First-principles data

| formula | system | theory | Ir 4f7/2 core-level binding energy (CLBE, Fermi-level reference, aligned to one measured peak) [eV] | EB(Ir 4f7/2) − EB(substrate Ir 4f7/2) [eV] |
|---|---|---|---|---|
| 0.25 ML O(fcc)/Ir(111)-(2×2) | surface Ir atom (bonded to 9 Ir, and to S of the adsorbate; 1.2 Å below the adsorbate-free surface's top heavy atom) beside intact adsorbed H2S, coverage 0.98 per nm² | PBEsol ΔSCF on r2SCAN+rVV10 geometries | 60.52 | -0.29 |